trigonal NbTa5C3 in No. 157 / r2SCAN+D3(BJ)+SOC / ΔHf -0.7 eV per atom
GaSbO4 in P2/c / SCAN+rVV10 / ΔHf -1.9 eV per atom
monoclinic Cu4TlRbCl4I2 in No. 6 / HSE06 / ΔHf -0.9 eV per atom
La3Ag2NiGa2Sn in Cm / HSE06 (remark: doubtful: it includes the strain energy of another functional's geometry) / ΔHf -0.5 eV per atom